DFT results

- orthorhombic HfO$_{2}$(100) film on an amorphous Al$_{2}$O$_{3}$ substrate, model's 48 Hf atoms bonded to seven O in the orthorhombic HfO2 in a stack: PBEsol on HSE06 geometries (remark: atoms' shifts narrowly missed their lab check; one small model of the interface; the frozen core made Hf's shifts 21% too large in test molecules) mean initial-state Hf 4f binding-energy shift (relative to the mean line inside the orthorhombic HfO2) -0.03 eV, lowest initial-state Hf 4f binding-energy shift (relative to the mean line inside the orthorhombic HfO2) -0.56 eV, highest initial-state Hf 4f binding-energy shift (relative to the mean line inside the orthorhombic HfO2) 0.48 eV
- the reaction Al(CH2CHCH2)(N(CH3)2)2* → Al(N(CH3)2)2* + CH2CHCH2* on Al/Co-terminated CoAl(110): rev-vdW-DF2 (remark: this method puts whole depositions too far uphill; the program warned about an electronic state) energy of reaction with all species adsorbed separately -0.18 eV
- zinc-blende SiGe (space group F-43m), interstitial O next to interstitial O, an ordered alloy, charge 0, atom: O with 1 Si at 1.61 Å and 1 Ge at 1.82 Å, part of the defect: r2SCAN ΔSCF (remark: such values missed their lab check; one k-point can split like atoms by about 0.3 eV) O 1s core-level shift with respect to the oxygen interstitial in the 0 charge state 0.21 eV, initial-state O 1s binding-energy shift with respect to the O interstitial with charge 0 0.21 eV, O 1s XPS shift due to final-state effects (referenced to interstitial oxygen in the 0 charge state) 0.00 eV
- monoclinic HfO2 (space group P21/c), In on Hf's site, net spin 2 μB at charge +1 and 1 μB at charge 0: DD-r2SCAN (remark: the same atoms are lower as another defect; from an extrapolated curve; such values missed their lab check) reorganization energy in charge state +1, from the optimized geometry of charge state 0 1.11 eV, Huang–Rhys factor S for relaxation in charge state +1 from the geometry of charge state 0 35
- [Cu(NO$_{3}$)(H$_{2}$O)$_{3}$](aq), tetrahedral, singlet, ligand bound by 1 O; ligand, in any protonation state: nitrate: B3LYP-D4/C-PCM with no outer waters O–H bond length for the most positively charged H 0.971 Å, zero-point vibrational energy 228.2 kJ/mol, number of atoms coordinated to Cu 4
- Ru-Al compound RuAl (space group Pm-3m, #221), free-standing 1.12 nm thick (111) film, 13 atomic layers, Al-terminated on both sides, ordered N adlayer of 6.5 atoms/nm² on the top surface: r2SCAN meta-GGA (remark: the adsorbed layer is unstable against desorbing as molecules) density of states at the Fermi energy per conductor atom 0.745 states/(eV atom)
- bare Ru(0001) surface relative to amorphous HfO$_{2}$ with 6.7 OH nm⁻², initial uptake of dichlorobis(cyclopentadienyl)hafnium with no inhibitor, precursor pressure of 10 Pa: transition-state theory on rev-vdW-DF2//r2SCAN+rVV10 (no better than guessing on published processes) (remark: this method missed its lab check on sticking probabilities; first steps on ideal surfaces, not a film's selectivity; one patch of a glass that a learned potential made; this approach missed its lab check on selectivity; uptake on Ru(0001) may be too high) base-10 logarithm of the uptake rate on Ru(0001) relative to HfO$_{2}$ at 150 °C 0.8, base-10 logarithm of the uptake rate on Ru(0001) relative to HfO$_{2}$ at 250 °C 1.3, base-10 logarithm of the uptake rate on Ru(0001) relative to HfO$_{2}$ at 350 °C 1.7
- the reactant complex of the gas-phase reaction Si(CH3)3(OCH3) + HOSiH2OSiH2OH → Si(CH3)3(OSiH2OSiH2OH) + CH3OH, singlet; path: proton relay through the neighboring OH; second reactant: a molecular model of a pair of neighbouring silanols; surface modeled: silica: r2SCAN-D4//ωB97X-D3(BJ) (remark: not checked against measurements) H − H(separated reactants) at 298 K -49.6 kJ/mol
- rhombohedral Ni$_{3}$Se$_{2}$, structure optimized with r2SCAN: HSE06 hybrid DFT Fermi velocity averaged over the Fermi surface 5.49 ×10⁵ m/s
- monoclinic O$_{2}$Zr (space group P2$_{1}$/c, #14), O-site S (SO), 3-fold Zr-coordinated O site, mean distance 2.09 Å, total magnetic moment 1 μB for q = +5 and 0 μB for q = +4, metastable configuration for q = +4: DD-r2SCAN (remark: it has rearranged away from the named sites; one charge is never the lowest (negative U); an unsure charge correction; the host also self-traps holes; such values missed their lab check) optical ionization energy (vertical) for hole detrapping from charge +5 2.16 eV
- Sn⁻ formation from gaseous Sn(SH) by electron attachment with loss of neutral SH: B2GP-PLYP-D3(BJ)//ωB97X-D3(BJ) (remark: not checked against measurements) reaction threshold energy from thermochemistry at 0 K 1.87 eV
- α-cristobalite SiO$_{2}$(101) slab with single (Q3) silanols at a coverage of 4.9 nm⁻², surface O atom (bonded to H and Si, and to Hf of the adsorbate; level with the adsorbate-free surface's top heavy atom) beside the adsorbed product of the step O-Hf(NEt2)3* + NH3 → O-Hf(NH2)(NEt2)2* + HNEt2 (earlier: Hf(NEt2)4 binds at O-H and loses NEt2 as HNEt2), adsorbate coverage of 0.61 per nm²: r2SCAN ΔSCF on r2SCAN+rVV10 geometries (remark: its lab check passed, but had no case like this; the product may have lower forms) E$_{B}$(O 1s) (adsorbate-free surface E$_{vac}$ = 0, calibrated to one experimental line) 538.86 eV, O 1s binding energy shift relative to the substrate peak 0.89 eV, initial-state O 1s chemical shift referenced to the substrate signal 0.83 eV, ΔBE_final(O 1s) vs. substrate peak 0.06 eV
- anatase cell of 8 TiO$_{2}$ units with 1 of its titanium atoms replaced by zirconium, (101) film at +2% biaxial strain, space group P1, the ideal anatase cell's axes, single domain at 0 K and fixed strain: DFT-LDA (remark: the same calculation in r2SCAN+rVV10 missed its lab check; the cell is polar, so this may be a frozen ferroelectric's response) smallest eigenvalue of the static dielectric tensor 26.6, intermediate principal static dielectric constant 52.4, highest principal value of the static permittivity tensor 129
- H adatom on Co/Si-terminated CoSi(100) at an initial Si adatom coverage of 13.7 nm⁻², surface cell area 1.17 nm²: r2SCAN+rVV10//rev-vdW-DF2 (remark: the same calculation in rev-vdW-DF2 missed its lab check on clean surfaces; the slab's lower magnetic state isn't used) E$_{form}$ (ref. H$_{2}$(g)) -0.54 eV, change in adsorption energy relative to the clean surface (positive = weaker binding) -0.26 eV
- dissociation of adsorbed N$_{2}$H$_{4}$ into 2 adsorbed NH$_{2}$ on Rh(111) at a Cl precoverage of 4.0 nm⁻², surface cell area 1.01 nm²: rev-vdW-DF2 (remark: this method missed its lab check on clean surfaces' barriers) E$_{a}$ from the adsorbed reactant 0.48 eV, E$_{a}$ of the reverse step, with the products adsorbed apart as the reference 1.51 eV, transition-state destabilization relative to the clean surface, both energies referenced to the gas (positive = less stable) 0.02 eV
- SiFBrI⁻ formation by electron attachment to gas-phase SiFBr$_{2}$I with loss of a neutral bromine atom: PBE0-D3(BJ)//ωB97X-D3(BJ) (remark: not checked against measurements) reaction threshold energy from thermochemistry at 0 K 0.85 eV
- wz-Al$_{0.75}$Sc$_{0.25}$N with a cation-site La concentration of 16.7%, (0001) film, +2% epitaxial strain, one Al$_{28}$Sc$_{12}$La$_{8}$N$_{48}$ SQS supercell, single-domain state: DFT-LDA (remark: the same calculation in r2SCAN+rVV10 missed its lab check) effective d$_{33}$ of a film clamped by its substrate, along the film normal 17.95 pm/V
- gaseous HfBr4, 10 Pa in N$_{2}$ carrier gas at 100 Pa: ωB97M-V//PBE0-D3(BJ) (remark: not checked against measurements) log10 f$_{monomer}$ at equilibrium, formula-unit basis, 100 °C 0.0, log10 f$_{monomer}$ at equilibrium, formula-unit basis, 200 °C 0.0, log10 f$_{monomer}$ at equilibrium, formula-unit basis, 300 °C 0.0, log10 f$_{monomer}$ at equilibrium, formula-unit basis, 400 °C 0.0
- H-passivated Si(110), reaction GaCH3(g) + H* → GaH(CH3)* (insertion in a surface bond) at a surface Si atom, 1.25 nm² supercell: r2SCAN+rVV10 Δμ$_{z}$ per cell at the TS relative to the surface before reaction (z along the outward normal) 0.19 e Å, Hirshfeld partial charge of the reacting Si at the TS 0.01 e, Hirshfeld partial charge of the reacting H at the TS -0.10 e, Hirshfeld partial charge of the reacting Ga at the TS 0.26 e, change in the cell's outward dipole (with the products adsorbed, from the surface before the step) 0.06 e Å
- the reaction W(CH3)3* → W(CH3)2* + CH3* on Si-terminated tetragonal WSi2(112): harmonic transition-state theory on RPBE//rev-vdW-DF2 (remark: the saddle has no imaginary mode on a rigid slab; further bonds break past the saddle) log10(k$_{1}$/s⁻¹), forward step, T = 200 °C 9.7, log10(k$_{1}$/s⁻¹), forward step, T = 300 °C 10.2, log10(k$_{1}$/s⁻¹), forward step, T = 400 °C 10.6, log₁₀(k_−1/s⁻¹), reverse step, per site with θ = 1 for each reacting adsorbate, T = 300 °C -7.4
- the aqueous cleavage of the Si-N bond of Si(NH2)3-NHSiH3 (a cluster model of silicon nitride) by H2PO4⁻, 3 further explicit waters, etchant at 1 mol/L, associative path: ωB97M-V/C-PCM//B3LYP-D4 (remark: this method missed its lab check; probably overstates the barrier, as another protonated group would leave first; ωB97M-V's Si-N barriers are far below those from measured etch rates) free energy of activation ΔG$_{act}$ (25 °C, max. rise from reactants or any prior minimum, even off-path) 44.9 kJ/mol, common logarithm of the transition-state theory (TST) rate per bond per second in 1 molar etchant at 25 °C 4.9
- O vacancy close to the GaN(0001)/Al$_{2}$O$_{3}$ interface, 0.8 Å into amorphous Al$_{2}$O$_{3}$ from interface 1, Ga face (0001) of GaN against Al$_{2}$O$_{3}$, site bonded to 2 Al + 1 Ga: HISS (remark: one site in one model; a metastable level in HSE06; a lower structure may be missing; the same calculation in HSE06 missed its lab check) +2/+1 trap level above the GaN valence band edge 2.66 eV
- gas-phase dissociative ionization e⁻ + AlH2(iPr) → AlH2⁺ + iPr + 2 e⁻: r2SCAN-D4//ωB97X-D3(BJ) (remark: not checked against measurements) reaction threshold energy from thermochemistry at 0 K 9.96 eV
- a-InGaZnO (In:Ga:Zn = 1:1:2), nearest metal to an H on metal at an O vacancy holding one H (charge +1): HSE06 ΔSCF on r2SCAN geometries (remark: not checked against measurements; a learned potential made the glass; some sites include a lasting rearrangement of the glass) 1σ spread of the Ga 2p core-level binding-energy shift over 5 sites where that atom is Ga 0.25 eV, 1σ spread of the Zn 2p core-level binding-energy shift over 9 sites where that atom is Zn 0.25 eV